Relaxed structures from a DFT study of these cases:
- a 2-atom Ni cluster on bare CoSi2(111), ending in a Si-Co-Si trilayer
- a single Ni adatom on bare CoSi2(111), ending in a Si-Co-Si trilayer
- a 3-atom Ni cluster on bare CoSi2(111), ending in a Si-Co-Si trilayer
- a 4-atom Ni cluster on bare CoSi2(111), ending in a Si-Co-Si trilayer
- a 5-atom Ni cluster on bare CoSi2(111), ending in a Si-Co-Si trilayer
- a 6-atom Ni cluster on bare CoSi2(111), ending in a Si-Co-Si trilayer

They can include metastable forms and reference structures, such as a clean host or a free molecule. Learned potentials proposed many of the starting structures, and made any amorphous part.

A slab (Co27Ni4Si54, net moment 0.9 μB), relaxed in RPBE with the first 27 atoms held:
85
Lattice="11.2586 0 0 -5.6293 9.7502 0 0 0 26.1" pbc="T T F"
Si 0 0 2
Si 3.753 0 2
Si 7.506 0 2
Si -1.876 3.25 2
Si 1.876 3.25 2
Si 5.629 3.25 2
Si -3.753 6.5 2
Si 0 6.5 2
Si 3.753 6.5 2
Co 0 2.167 2.766
Co 3.753 2.167 2.766
Co 7.506 2.167 2.766
Co -1.876 5.417 2.766
Co 1.876 5.417 2.766
Co 5.629 5.417 2.766
Co -3.753 8.667 2.766
Co 0 8.667 2.766
Co 3.753 8.667 2.766
Si 1.876 1.083 3.532
Si 5.629 1.083 3.532
Si 9.382 1.083 3.532
Si 0 4.333 3.532
Si 3.753 4.333 3.532
Si 7.506 4.333 3.532
Si -1.876 7.584 3.532
Si 1.876 7.584 3.532
Si 5.629 7.584 3.532
Si 0.011 2.173 5.06
Si 3.742 2.173 5.06
Si 7.506 2.165 5.051
Si -1.878 5.418 5.067
Si 1.876 5.404 5.059
Si 5.63 5.418 5.067
Si -3.753 8.666 5.067
Si 0.002 8.668 5.051
Si 3.751 8.668 5.051
Co 1.876 1.082 5.945
Co 5.621 1.088 5.909
Co 9.391 1.088 5.909
Co -0.001 4.334 5.945
Co 3.754 4.334 5.945
Co 7.505 4.318 5.93
Co -1.863 7.592 5.93
Co 1.876 7.574 5.909
Co 5.615 7.591 5.93
Si 7.505 0 6.734
Si -3.753 6.5 6.749
Si -1.876 3.258 6.795
Si 1.876 3.25 6.8
Si 5.628 3.258 6.795
Si -0.007 6.495 6.795
Si 3.759 6.495 6.795
Si -5.622 9.747 6.795
Si -1.884 9.747 6.795
Si 5.658 1.067 8.167
Si 9.353 1.067 8.167
Si 1.876 7.617 8.167
Si 1.876 1.068 8.285
Si -0.014 4.341 8.285
Si 3.766 4.341 8.285
Si 7.505 4.321 8.269
Si -1.865 7.59 8.269
Si 5.618 7.59 8.269
Co 7.506 0 9.12
Co -3.753 6.5 9.07
Co 3.773 0.006 9.17
Co 11.237 0.006 9.17
Co 5.634 3.229 9.17
Co 9.376 3.229 9.17
Co 1.877 3.25 9.155
Co 0.015 6.516 9.17
Co 3.737 6.516 9.17
Si -1.89 5.425 9.768
Si 5.643 5.425 9.768
Si -3.753 8.651 9.768
Si 0.079 2.213 9.921
Si 3.673 2.213 9.922
Si 1.876 5.325 9.921
Si 7.505 2.292 10.113
Si -0.108 8.605 10.113
Si 3.861 8.604 10.114
Ni 5.585 1.109 10.5
Ni 9.426 1.109 10.5
Ni 1.876 7.533 10.5
Ni 7.505 0 11.495

A slab (Co27Ni4Si54, net moment 2.8 μB), relaxed in RPBE with the first 27 atoms held:
85
Lattice="11.2586 0 0 -5.6293 9.7502 0 0 0 26.1" pbc="T T F"
Si 0 0 2
Si 3.753 0 2
Si 7.506 0 2
Si -1.876 3.25 2
Si 1.876 3.25 2
Si 5.629 3.25 2
Si -3.753 6.5 2
Si 0 6.5 2
Si 3.753 6.5 2
Co 0 2.167 2.766
Co 3.753 2.167 2.766
Co 7.506 2.167 2.766
Co -1.876 5.417 2.766
Co 1.876 5.417 2.766
Co 5.629 5.417 2.766
Co -3.753 8.667 2.766
Co 0 8.667 2.766
Co 3.753 8.667 2.766
Si 1.876 1.083 3.532
Si 5.629 1.083 3.532
Si 9.382 1.083 3.532
Si 0 4.333 3.532
Si 3.753 4.333 3.532
Si 7.506 4.333 3.532
Si -1.876 7.584 3.532
Si 1.876 7.584 3.532
Si 5.629 7.584 3.532
Si -0.001 2.165 5.065
Si 3.753 2.156 5.07
Si 7.507 2.166 5.066
Si -1.877 5.429 5.06
Si 1.869 5.421 5.071
Si 5.639 5.422 5.07
Si -3.742 8.661 5.059
Si -0.011 8.661 5.06
Si 3.753 8.669 5.065
Co 1.877 1.07 5.915
Co 5.628 1.071 5.916
Co 9.382 1.083 5.932
Co -0.011 4.34 5.915
Co 3.755 4.332 5.903
Co 7.516 4.34 5.916
Co 1.865 7.589 5.915
Co 5.641 7.589 5.915
Co -1.877 7.584 5.952
Si 1.87 3.246 6.739
Si 5.637 3.245 6.744
Si 3.753 6.508 6.739
Si 0 0 6.791
Si 3.753 0.004 6.798
Si 7.506 0 6.791
Si -1.877 3.249 6.791
Si 0.003 6.498 6.795
Si 7.502 6.498 6.798
Si 3.754 4.333 8.231
Si 1.863 1.078 8.252
Si 5.643 1.078 8.252
Si 9.382 1.083 8.279
Si -0.011 4.325 8.251
Si 7.517 4.324 8.252
Si -1.877 7.584 8.304
Si 1.878 7.598 8.251
Si 5.627 7.598 8.251
Co 1.857 3.239 9.078
Co 5.65 3.238 9.085
Co -1.876 3.258 9.145
Co 3.753 6.523 9.078
Co -5.622 9.746 9.146
Co 1.87 9.746 9.145
Co 3.753 0.04 9.156
Co 0.033 6.481 9.152
Co 7.471 6.48 9.156
Si -1.876 5.429 9.84
Si -3.742 8.661 9.842
Si -0.01 8.661 9.84
Si -0.012 2.16 9.861
Si 3.752 2.185 9.932
Si 7.519 2.159 9.86
Si 1.89 5.409 9.928
Si 5.613 5.408 9.932
Si 3.753 8.68 9.861
Ni 2.542 3.641 11.383
Ni 4.949 3.643 11.387
Ni 3.747 5.728 11.383
Ni 3.742 4.339 13.272

A slab (Co27Ni5Si54, net moment 4.1 μB), relaxed in r2SCAN+rVV10 with the first 27 atoms held:
86
Lattice="11.2586 0 0 -5.6293 9.7502 0 0 0 26.1" pbc="T T F"
Si 0 0 2
Si 3.753 0 2
Si 7.506 0 2
Si -1.876 3.25 2
Si 1.876 3.25 2
Si 5.629 3.25 2
Si -3.753 6.5 2
Si 0 6.5 2
Si 3.753 6.5 2
Co 0 2.167 2.766
Co 3.753 2.167 2.766
Co 7.506 2.167 2.766
Co -1.876 5.417 2.766
Co 1.876 5.417 2.766
Co 5.629 5.417 2.766
Co -3.753 8.667 2.766
Co 0 8.667 2.766
Co 3.753 8.667 2.766
Si 1.876 1.083 3.532
Si 5.629 1.083 3.532
Si 9.382 1.083 3.532
Si 0 4.333 3.532
Si 3.753 4.333 3.532
Si 7.506 4.333 3.532
Si -1.876 7.584 3.532
Si 1.876 7.584 3.532
Si 5.629 7.584 3.532
Si 0.003 2.178 5.044
Si 3.745 2.179 5.044
Si 7.497 2.17 5.047
Si -1.877 5.422 5.045
Si 1.878 5.406 5.031
Si 5.614 5.416 5.045
Si -3.757 8.671 5.045
Si -0.005 8.668 5.033
Si 3.753 8.663 5.037
Co 1.873 1.096 5.848
Co 5.612 1.085 5.844
Co 9.383 1.082 5.829
Co 0.009 4.341 5.849
Co 7.49 4.338 5.837
Co 1.875 7.57 5.812
Co 5.616 7.583 5.847
Co 3.739 4.34 5.871
Co -1.877 7.595 5.857
Si 0.003 0.001 6.626
Si 7.492 0.01 6.589
Si -1.882 3.261 6.595
Si 5.618 3.251 6.637
Si 7.496 6.508 6.631
Si 3.737 0.01 6.656
Si 1.865 3.252 6.669
Si -0.022 6.498 6.65
Si 3.757 6.502 6.66
Si 1.844 7.579 8.006
Si 1.873 1.093 8.143
Si 5.628 1.071 8.136
Si 9.368 1.087 8.098
Si 7.497 4.346 8.126
Si -0.011 4.365 8.142
Si 5.618 7.581 8.137
Si 3.735 4.354 8.171
Si -1.869 7.584 8.151
Co 0.005 0.001 8.937
Co 5.631 3.24 8.936
Co -1.886 3.272 8.897
Co 7.494 6.508 8.927
Co 1.868 9.718 8.893
Co 3.746 0.018 8.968
Co 1.842 3.257 8.989
Co 0.013 6.514 8.987
Co 3.724 6.535 8.993
Si 7.479 2.15 9.627
Si 3.736 2.187 9.585
Si -1.892 5.434 9.579
Si 5.617 5.418 9.561
Si -3.749 8.67 9.582
Si -0.015 2.182 9.664
Si 1.869 5.378 9.723
Si -0.095 8.695 9.718
Si 3.831 8.678 9.752
Ni 1.857 7.654 10.249
Ni 8.143 0.319 11.119
Ni 9.294 2.481 11.088
Ni 10.475 0.508 11.154
Ni 9.216 1.191 12.974

A slab (Co27Ni5Si54, net moment 2.2 μB), relaxed in r2SCAN+rVV10 with the first 27 atoms held:
86
Lattice="11.2586 0 0 -5.6293 9.7502 0 0 0 26.1" pbc="T T F"
Si 0 0 2
Si 3.753 0 2
Si 7.506 0 2
Si -1.876 3.25 2
Si 1.876 3.25 2
Si 5.629 3.25 2
Si -3.753 6.5 2
Si 0 6.5 2
Si 3.753 6.5 2
Co 0 2.167 2.766
Co 3.753 2.167 2.766
Co 7.506 2.167 2.766
Co -1.876 5.417 2.766
Co 1.876 5.417 2.766
Co 5.629 5.417 2.766
Co -3.753 8.667 2.766
Co 0 8.667 2.766
Co 3.753 8.667 2.766
Si 1.876 1.083 3.532
Si 5.629 1.083 3.532
Si 9.382 1.083 3.532
Si 0 4.333 3.532
Si 3.753 4.333 3.532
Si 7.506 4.333 3.532
Si -1.876 7.584 3.532
Si 1.876 7.584 3.532
Si 5.629 7.584 3.532
Si -0.004 2.168 5.024
Si 3.751 2.173 5.034
Si 7.497 2.174 5.035
Si -1.902 5.432 5.035
Si 1.891 5.433 5.034
Si -3.764 8.648 5.035
Si 3.75 8.649 5.034
Si 5.621 5.427 5.056
Si -0.006 8.675 5.051
Co 1.871 1.066 5.812
Co 9.376 1.068 5.812
Co -0.007 4.363 5.789
Co 5.622 1.113 5.865
Co 3.745 4.333 5.873
Co 7.497 4.335 5.874
Co -1.899 7.582 5.865
Co 1.884 7.582 5.862
Co 5.621 7.595 5.895
Si 3.759 0.004 6.639
Si 7.48 0.003 6.636
Si 1.86 3.247 6.576
Si 9.38 3.25 6.574
Si -0.009 6.528 6.629
Si 11.251 0.004 6.653
Si 5.619 3.271 6.682
Si 3.751 6.496 6.674
Si 7.49 6.498 6.676
Si 1.882 1.062 8.021
Si 9.353 1.061 8.018
Si -0.011 4.372 7.986
Si 5.619 1.098 8.162
Si 3.673 4.303 8.168
Si 7.566 4.301 8.167
Si -1.875 7.601 8.163
Si 1.851 7.603 8.162
Si 5.618 7.659 8.202
Co 3.746 0.033 8.95
Co 7.493 0.035 8.948
Co -1.722 3.158 8.873
Co 1.703 3.161 8.876
Co -0.012 6.487 8.945
Co -0.011 0.15 9.022
Co 5.619 3.284 9.002
Co 3.737 6.499 8.984
Co 7.496 6.495 8.987
Si 5.612 5.445 9.547
Si -0.009 8.668 9.529
Si 3.787 2.228 9.743
Si 7.45 2.228 9.74
Si -1.955 5.442 9.748
Si 1.931 5.443 9.747
Si -3.751 8.627 9.657
Si 3.727 8.628 9.654
Ni 1.927 1.06 10.304
Ni 9.311 1.062 10.302
Ni -0.012 4.413 10.273
Si -0.008 2.175 10.495
Ni 2.069 3.381 11.095
Ni 9.17 3.378 11.095

A slab (Co27Ni5Si54, net moment 2.1 μB), relaxed in r2SCAN+rVV10 with the first 27 atoms held:
86
Lattice="11.2586 0 0 -5.6293 9.7502 0 0 0 26.1" pbc="T T F"
Si 0 0 2
Si 3.753 0 2
Si 7.506 0 2
Si -1.876 3.25 2
Si 1.876 3.25 2
Si 5.629 3.25 2
Si -3.753 6.5 2
Si 0 6.5 2
Si 3.753 6.5 2
Co 0 2.167 2.766
Co 3.753 2.167 2.766
Co 7.506 2.167 2.766
Co -1.876 5.417 2.766
Co 1.876 5.417 2.766
Co 5.629 5.417 2.766
Co -3.753 8.667 2.766
Co 0 8.667 2.766
Co 3.753 8.667 2.766
Si 1.876 1.083 3.532
Si 5.629 1.083 3.532
Si 9.382 1.083 3.532
Si 0 4.333 3.532
Si 3.753 4.333 3.532
Si 7.506 4.333 3.532
Si -1.876 7.584 3.532
Si 1.876 7.584 3.532
Si 5.629 7.584 3.532
Si -0.002 2.165 5.023
Si 3.752 2.17 5.023
Si 7.511 2.169 5.04
Si -1.878 5.428 5.027
Si 1.853 5.429 5.017
Si 5.644 5.429 5.029
Si -3.749 8.65 5.029
Si -0.001 8.653 5.036
Si 3.756 8.668 5.044
Co 1.88 1.07 5.83
Co 5.623 1.072 5.84
Co -0.011 4.333 5.847
Co 3.739 4.362 5.8
Co 9.393 1.095 5.874
Co 7.519 4.342 5.864
Co -1.876 7.582 5.887
Co 1.875 7.57 5.869
Co 5.638 7.581 5.877
Si 1.88 3.246 6.597
Si 5.626 3.253 6.587
Si 1.881 9.749 6.625
Si 9.369 3.248 6.695
Si -3.75 6.499 6.704
Si -0.001 6.507 6.693
Si 3.76 6.516 6.677
Si -1.867 9.744 6.679
Si 5.624 9.743 6.685
Si 1.873 1.109 8.032
Si 3.713 4.33 7.998
Si 5.635 1.082 8.122
Si 0.045 4.305 8.051
Si 9.396 1.101 8.178
Si 7.497 4.318 8.153
Si -1.871 7.6 8.186
Si 1.888 7.568 8.166
Si 5.629 7.59 8.174
Co 7.512 0.005 8.907
Co 1.911 3.235 8.949
Co 5.551 3.259 8.862
Co 0.02 0.015 9.013
Co 3.762 0.054 9.021
Co -1.881 3.262 9.03
Co 0.009 6.488 9.018
Co 3.761 6.471 9.013
Co 7.508 6.49 9.03
Si 7.466 2.164 9.633
Si 0.015 8.675 9.554
Si 3.752 8.664 9.556
Si -1.932 5.458 9.721
Si -3.743 8.597 9.708
Si 5.71 5.457 9.753
Si -0.084 2.12 9.873
Si 1.886 5.507 9.875
Si 3.931 2.053 10.143
Ni 1.895 1.06 10.275
Ni 3.819 4.333 10.26
Ni -0.033 4.353 10.28
Ni 5.822 3.015 11.072
Ni 1.892 3.268 11.233

A slab (Co27Ni5Si54, net moment 4.1 μB), relaxed in r2SCAN+rVV10 with the first 27 atoms held:
86
Lattice="11.2586 0 0 -5.6293 9.7502 0 0 0 26.1" pbc="T T F"
Si 0 0 2
Si 3.753 0 2
Si 7.506 0 2
Si -1.876 3.25 2
Si 1.876 3.25 2
Si 5.629 3.25 2
Si -3.753 6.5 2
Si 0 6.5 2
Si 3.753 6.5 2
Co 0 2.167 2.766
Co 3.753 2.167 2.766
Co 7.506 2.167 2.766
Co -1.876 5.417 2.766
Co 1.876 5.417 2.766
Co 5.629 5.417 2.766
Co -3.753 8.667 2.766
Co 0 8.667 2.766
Co 3.753 8.667 2.766
Si 1.876 1.083 3.532
Si 5.629 1.083 3.532
Si 9.382 1.083 3.532
Si 0 4.333 3.532
Si 3.753 4.333 3.532
Si 7.506 4.333 3.532
Si -1.876 7.584 3.532
Si 1.876 7.584 3.532
Si 5.629 7.584 3.532
Si -0.007 2.156 5.038
Si 3.755 2.166 5.036
Si 7.515 2.157 5.034
Si -1.878 5.412 5.043
Si 1.884 5.418 5.038
Si 5.626 5.416 5.025
Si -3.76 8.675 5.031
Si 0.014 8.671 5.037
Si 3.746 8.679 5.023
Co -0.002 4.323 5.839
Co 7.5 4.322 5.846
Co -1.875 7.596 5.833
Co 5.617 7.595 5.818
Co 1.873 1.08 5.853
Co 5.641 1.083 5.853
Co 9.38 1.073 5.874
Co 3.763 4.333 5.862
Co 1.89 7.595 5.853
Si 3.759 0.014 6.648
Si 0.009 6.497 6.608
Si 7.507 6.491 6.602
Si 0.005 0.013 6.677
Si 1.882 3.249 6.656
Si 5.63 3.243 6.682
Si 9.378 3.249 6.652
Si 3.742 6.49 6.673
Si 1.873 9.749 6.693
Si 5.607 7.576 8.017
Si 1.871 1.089 8.145
Si 5.637 1.09 8.149
Si 0.008 4.328 8.134
Si 7.493 4.345 8.141
Si -1.881 7.585 8.104
Si 1.9 7.571 8.149
Si 9.39 1.071 8.175
Si 3.757 4.348 8.158
Co -1.883 3.268 8.945
Co 0.013 6.494 8.904
Co 7.474 6.519 8.902
Co 3.76 0.018 8.962
Co 1.877 3.247 8.952
Co 5.64 3.247 8.993
Co 3.772 6.514 9.004
Co -5.615 9.724 9.004
Co 1.867 9.73 9.01
Si -0.005 2.172 9.59
Si 3.756 2.187 9.615
Si 7.517 2.161 9.613
Si -1.902 5.413 9.635
Si 1.882 5.408 9.608
Si -3.707 8.735 9.749
Si 0.009 8.656 9.683
Si 5.609 5.331 9.754
Si 3.717 8.693 9.75
Ni 5.681 7.543 10.263
Ni -0.71 6.804 11.106
Ni -3.173 6.897 11.136
Ni -1.833 8.811 11.177
Ni -1.87 7.373 12.992

A slab (Co27Ni5Si54, net moment 2.5 μB), relaxed in r2SCAN+rVV10 with the first 27 atoms held:
86
Lattice="11.2586 0 0 -5.6293 9.7502 0 0 0 26.1" pbc="T T F"
Si 0 0 2
Si 3.753 0 2
Si 7.506 0 2
Si -1.876 3.25 2
Si 1.876 3.25 2
Si 5.629 3.25 2
Si -3.753 6.5 2
Si 0 6.5 2
Si 3.753 6.5 2
Co 0 2.167 2.766
Co 3.753 2.167 2.766
Co 7.506 2.167 2.766
Co -1.876 5.417 2.766
Co 1.876 5.417 2.766
Co 5.629 5.417 2.766
Co -3.753 8.667 2.766
Co 0 8.667 2.766
Co 3.753 8.667 2.766
Si 1.876 1.083 3.532
Si 5.629 1.083 3.532
Si 9.382 1.083 3.532
Si 0 4.333 3.532
Si 3.753 4.333 3.532
Si 7.506 4.333 3.532
Si -1.876 7.584 3.532
Si 1.876 7.584 3.532
Si 5.629 7.584 3.532
Si 0 2.165 5.021
Si 3.758 2.168 5.029
Si 7.501 2.168 5.029
Si -1.897 5.43 5.029
Si 1.898 5.43 5.029
Si 5.63 5.423 5.046
Si -3.757 8.643 5.029
Si 3.758 8.643 5.029
Si 0 8.67 5.048
Co 1.877 1.062 5.818
Co 9.382 1.062 5.818
Co 0.001 4.36 5.794
Co 5.63 1.111 5.87
Co 3.756 4.33 5.877
Co 7.504 4.33 5.877
Co -1.893 7.575 5.868
Co 1.894 7.575 5.868
Co 5.63 7.589 5.902
Si -1.872 3.244 6.585
Si 1.874 3.245 6.585
Si 0.001 6.521 6.646
Si 5.63 3.268 6.702
Si 3.762 6.49 6.699
Si 7.498 6.489 6.699
Si -1.86 9.747 6.654
Si 1.861 9.746 6.654
Si 5.63 9.746 6.671
Si 1.893 1.054 8.031
Si 9.367 1.053 8.031
Si 0.001 4.36 7.998
Si 5.63 1.09 8.172
Si 3.688 4.298 8.173
Si 7.572 4.298 8.174
Si -1.864 7.594 8.17
Si 1.866 7.593 8.17
Si 5.63 7.648 8.21
Co -1.726 3.159 8.887
Co 1.728 3.159 8.887
Co 3.756 0.022 8.961
Co 7.504 0.022 8.961
Co 0.001 0.13 9.035
Co 5.63 3.279 9.019
Co 0.001 6.479 8.959
Co 3.753 6.488 9.008
Co 7.507 6.488 9.008
Si 0.001 8.66 9.546
Si 5.63 5.434 9.575
Si 3.804 2.211 9.748
Si 7.456 2.211 9.748
Si -3.734 8.617 9.679
Si 3.736 8.617 9.679
Si -1.939 5.442 9.763
Si 1.941 5.441 9.763
Ni 1.936 1.057 10.31
Ni 9.325 1.057 10.311
Ni 0.001 4.397 10.279
Si 0.001 2.164 10.5
Ni 2.083 3.377 11.111
Ni 9.177 3.377 11.111

A slab (Co27Ni5Si54, net moment 2.3 μB), relaxed in r2SCAN+rVV10 with the first 27 atoms held:
86
Lattice="11.2586 0 0 -5.6293 9.7502 0 0 0 26.1" pbc="T T F"
Si 0 0 2
Si 3.753 0 2
Si 7.506 0 2
Si -1.876 3.25 2
Si 1.876 3.25 2
Si 5.629 3.25 2
Si -3.753 6.5 2
Si 0 6.5 2
Si 3.753 6.5 2
Co 0 2.167 2.766
Co 3.753 2.167 2.766
Co 7.506 2.167 2.766
Co -1.876 5.417 2.766
Co 1.876 5.417 2.766
Co 5.629 5.417 2.766
Co -3.753 8.667 2.766
Co 0 8.667 2.766
Co 3.753 8.667 2.766
Si 1.876 1.083 3.532
Si 5.629 1.083 3.532
Si 9.382 1.083 3.532
Si 0 4.333 3.532
Si 3.753 4.333 3.532
Si 7.506 4.333 3.532
Si -1.876 7.584 3.532
Si 1.876 7.584 3.532
Si 5.629 7.584 3.532
Si 0.004 2.169 5.03
Si 3.759 2.15 5.028
Si 7.488 2.177 5.029
Si -1.878 5.413 5.044
Si 1.874 5.417 5.032
Si 5.635 5.397 5.02
Si -3.734 8.676 5.026
Si -0.005 8.671 5.04
Si 3.755 8.665 5.025
Co 9.364 1.092 5.817
Co 3.755 4.316 5.831
Co 5.655 7.568 5.804
Co 1.882 1.085 5.87
Co 5.631 1.085 5.891
Co 0.011 4.33 5.869
Co 7.495 4.333 5.883
Co -1.879 7.586 5.87
Co 1.877 7.589 5.864
Si 3.755 6.502 6.609
Si 5.628 9.747 6.594
Si 1.871 3.242 6.686
Si 5.64 3.242 6.706
Si -1.871 3.269 6.667
Si -3.735 6.494 6.684
Si 0.003 6.502 6.668
Si -1.877 9.748 6.692
Si 1.865 9.739 6.691
Si 9.386 1.099 8.017
Si 3.753 4.356 8.035
Si 5.626 7.582 8.003
Si 1.836 1.071 8.159
Si 5.65 1.086 8.194
Si 0.014 4.315 8.174
Si 7.51 4.332 8.184
Si -1.894 7.574 8.171
Si 1.905 7.574 8.159
Co 3.81 6.502 8.923
Co 5.546 9.703 8.898
Co 3.74 0.005 9.002
Co -1.861 3.239 8.983
Co 1.891 3.244 9.013
Co 5.628 3.26 9.046
Co 0.01 6.497 8.966
Co 7.474 6.513 9.027
Co 1.915 9.727 9.033
Si -1.876 5.421 9.576
Si -0.007 8.663 9.584
Si 3.756 2.099 9.715
Si 0.06 2.185 9.736
Si 7.475 2.196 9.69
Si 1.836 5.467 9.762
Si -3.711 8.726 9.763
Si 5.739 5.344 9.928
Si 3.57 8.586 10.12
Ni 9.394 1.081 10.262
Ni 3.747 4.307 10.26
Ni 5.623 7.593 10.268
Ni 0.239 0.153 11.11
Ni 3.532 6.552 11.17

A slab (Co27Ni5Si54), relaxed in RPBE with the first 27 atoms held:
86
Lattice="11.2586 0 0 -5.6293 9.7502 0 0 0 26.1" pbc="T T F"
Si 0 0 2
Si 3.753 0 2
Si 7.506 0 2
Si -1.876 3.25 2
Si 1.876 3.25 2
Si 5.629 3.25 2
Si -3.753 6.5 2
Si 0 6.5 2
Si 3.753 6.5 2
Co 0 2.167 2.766
Co 3.753 2.167 2.766
Co 7.506 2.167 2.766
Co -1.876 5.417 2.766
Co 1.876 5.417 2.766
Co 5.629 5.417 2.766
Co -3.753 8.667 2.766
Co 0 8.667 2.766
Co 3.753 8.667 2.766
Si 1.876 1.083 3.532
Si 5.629 1.083 3.532
Si 9.382 1.083 3.532
Si 0 4.333 3.532
Si 3.753 4.333 3.532
Si 7.506 4.333 3.532
Si -1.876 7.584 3.532
Si 1.876 7.584 3.532
Si 5.629 7.584 3.532
Si 0.001 2.168 5.06
Si 3.756 2.152 5.06
Si 7.487 2.181 5.059
Si -1.876 5.413 5.069
Si 1.876 5.42 5.062
Si 5.634 5.4 5.05
Si -3.739 8.676 5.057
Si -0.005 8.67 5.07
Si 3.756 8.664 5.057
Co 1.877 1.088 5.944
Co 9.361 1.092 5.886
Co 0.011 4.33 5.934
Co 3.755 4.319 5.907
Co -1.881 7.583 5.937
Co 1.878 7.589 5.935
Co 5.65 7.567 5.881
Co 5.629 1.086 5.961
Co 7.498 4.339 5.959
Si 3.756 6.504 6.737
Si 5.618 9.746 6.718
Si 1.871 3.246 6.798
Si 5.64 3.247 6.813
Si -1.87 3.268 6.781
Si -3.739 6.5 6.8
Si 0.003 6.502 6.783
Si -1.882 9.748 6.795
Si 1.868 9.74 6.792
Si 9.379 1.103 8.14
Si 5.626 7.586 8.133
Si 3.752 4.358 8.164
Si 1.825 1.074 8.277
Si 5.652 1.083 8.304
Si 0.013 4.321 8.276
Si 7.518 4.342 8.303
Si -1.889 7.572 8.281
Si 1.907 7.571 8.27
Co 3.737 0.003 9.145
Co -1.851 3.237 9.147
Co 0.013 6.495 9.124
Co 3.818 6.507 9.097
Co 5.53 9.701 9.062
Co 1.889 3.258 9.17
Co 5.629 3.265 9.193
Co 7.469 6.532 9.198
Co 1.922 9.729 9.173
Si -1.873 5.427 9.782
Si -0.006 8.664 9.776
Si 3.755 2.088 9.897
Si 7.473 2.199 9.863
Si 0.08 2.192 9.956
Si 1.819 5.486 9.995
Si -3.707 8.753 9.974
Si 5.762 5.339 10.131
Si 3.513 8.564 10.333
Ni 9.394 1.076 10.489
Ni 3.748 4.302 10.472
Ni 5.612 7.608 10.504
Ni 0.369 0.236 11.326
Ni 3.44 6.563 11.427

A slab (Co27Ni5Si54, net moment 2.8 μB), relaxed in RPBE with the first 27 atoms held:
86
Lattice="11.2586 0 0 -5.6293 9.7502 0 0 0 26.1" pbc="T T F"
Si 0 0 2
Si 3.753 0 2
Si 7.506 0 2
Si -1.876 3.25 2
Si 1.876 3.25 2
Si 5.629 3.25 2
Si -3.753 6.5 2
Si 0 6.5 2
Si 3.753 6.5 2
Co 0 2.167 2.766
Co 3.753 2.167 2.766
Co 7.506 2.167 2.766
Co -1.876 5.417 2.766
Co 1.876 5.417 2.766
Co 5.629 5.417 2.766
Co -3.753 8.667 2.766
Co 0 8.667 2.766
Co 3.753 8.667 2.766
Si 1.876 1.083 3.532
Si 5.629 1.083 3.532
Si 9.382 1.083 3.532
Si 0 4.333 3.532
Si 3.753 4.333 3.532
Si 7.506 4.333 3.532
Si -1.876 7.584 3.532
Si 1.876 7.584 3.532
Si 5.629 7.584 3.532
Si -0.011 2.157 5.063
Si 3.752 2.166 5.067
Si 7.514 2.159 5.061
Si -1.877 5.411 5.072
Si 1.879 5.418 5.068
Si 5.626 5.416 5.059
Si -3.759 8.674 5.061
Si 0.009 8.671 5.068
Si 3.744 8.682 5.051
Co 1.868 1.081 5.923
Co 5.639 1.085 5.925
Co -0.002 4.32 5.911
Co 3.761 4.332 5.936
Co 7.499 4.323 5.92
Co -1.878 7.593 5.905
Co 1.888 7.596 5.923
Co 5.614 7.596 5.893
Co 9.376 1.076 5.961
Si 0.005 6.498 6.736
Si 7.506 6.495 6.731
Si 0.002 0.013 6.797
Si 3.755 0.011 6.766
Si 1.879 3.247 6.781
Si 5.632 3.244 6.802
Si 9.376 3.253 6.789
Si 3.741 6.49 6.785
Si 1.869 9.747 6.817
Si 5.604 7.579 8.15
Si 0.01 4.328 8.245
Si -1.887 7.579 8.23
Si 1.867 1.088 8.258
Si 5.631 1.09 8.264
Si 9.386 1.073 8.312
Si 3.756 4.347 8.28
Si 7.493 4.354 8.258
Si 1.898 7.566 8.26
Co 3.753 0.02 9.113
Co 1.879 3.243 9.128
Co -1.887 3.285 9.138
Co 0.016 6.494 9.069
Co 7.461 6.519 9.078
Co 5.643 3.247 9.159
Co 3.768 6.511 9.168
Co -5.603 9.721 9.178
Co 1.843 9.718 9.187
Si -0.01 2.178 9.808
Si 3.757 2.184 9.837
Si 7.519 2.156 9.831
Si 1.873 5.404 9.82
Si -1.896 5.44 9.898
Si -0.019 8.644 9.948
Si 5.605 5.317 9.975
Si -3.678 8.733 10.026
Si 3.701 8.703 9.955
Ni 5.665 7.544 10.488
Ni -0.694 6.82 11.373
Ni -3.141 6.892 11.398
Ni -1.822 8.925 11.448
Ni -1.87 7.471 13.286
